Crystal  System  Functional  Remark  Cant angle of the chains from the surface normal [deg]
uncoated wurtzite-phase ZnO (10-10)  ordered monolayer of the carboxylic acid C12H24O2 (R-COOH → RCOO* + H*, R = undecyl, H* on a surface anion), 2.98 molecules/nm², 1 per cell  rev-vdW-DF2  this kind of calculation missed its lab check; such tilts were far too large  57
bare rutile SnO2(110)  ordered monolayer of the thiol C6H6S (R-SH → RS* + H*, R = phenyl, H* on a surface anion), 2.33 molecules/nm², 1 per cell  rev-vdW-DF2  this kind of calculation missed its lab check; sensitive to the slab's thickness; such tilts were far too large  59